The (102) surface of TaW (space group P4/nmm) was studied in r2SCAN, where its surface energy equals 3.07 J/m². The (312) facet of orthorhombic (SF3)(BF4) (trifluorosulfonium tetrafluoroborate) (space group No. 23) was studied in r2SCAN+rVV10, where its surface energy equals 0.07 J/m².